crystal, system, functional, Si-F distance at the transition state (a bond that the reaction forms) [Å], O-H distance at the transition state (a bond that the reaction forms) [Å], S-H distance at the transition state (a bond that the reaction forms) [Å], fluorine–hydrogen separation in the transition state for the bond that breaks [Å], oxygen–hydrogen separation in the transition state for the bond that breaks [Å], silicon–sulfur separation in the transition state for the bond that breaks [Å]
α-cristobalite SiO2(101) with 4.9 single silanols per nm², "etch step (*O)2(*S)SiF + HF(g) + H2O(g) → (*O)2SiF2 + *SH + H2O(g) (HF breaking the Si-S back bond, with H2O as the proton's relay; S in place of one of the site's O neighbours), 1.63 nm² cell", r²SCAN+rVV10, 1.66, 0.97, 1.57, 2.10, 1.31, 2.37